Cs2RuClBr5 (I4mm, tetragonal) by DFT (PBEsol) -> mean density of states in a window of roughly ±0.2 eV centred on EF 0.695 states/eV per atom, spin polarization around the Fermi energy -99.95 %, max. atomic spin moment ms 1.297 Bohr magnetons
Ba2ScTiO6 (Fm-3m, cubic) by DFT-LDA -> mean density of states in a window of roughly ±0.2 eV centred on EF 0.691 states/eV per atom, Voigt–Reuss–Hill shear modulus 89.22 GPa, VRH-averaged elastic modulus E 226.8 GPa, c11 303.2 GPa, c12 95.99 GPa, c44 80.75 GPa
LaCuO3 (R-3c, rhombohedral) by WC -> mean density of states in a window of roughly ±0.2 eV centred on EF 0.278 states/eV per atom
SrAgIn (Imm2, orthorhombic) by HSE06 hybrid DFT -> mean density of states in a window of roughly ±0.2 eV centred on EF 0.440 states/eV per atom